Simulation summary

With r²SCAN, we obtain for Sr8IrIn2 [C2/m] (remark: metallic, and in good metals electrons carry most of the heat) a Pugh's ratio B/G of 1.89, a longitudinal sound velocity vL of 2.89 km/s, a shear wave velocity of 1.61 km/s, a Debye-averaged speed of sound of 1.79 km/s, a Debye temp. of 159 K and a κ_min of 0.30 W/m·K.

Calculations on ReRb3Br2F6 [C2/m] with r2SCAN shifted to the HSE06 gap yield a theoretical absorption onset relative to the band gap of 2.11 eV, an optical absorption edge at 10 μm⁻¹ (direct transitions only) of 5.76 eV, an optical absorption coefficient for vertical transitions at a wavelength of 589 nm of 0.025 per μm and an ideal PCE at 0.5 μm absorber thickness (direct transitions only) of 2.5 %.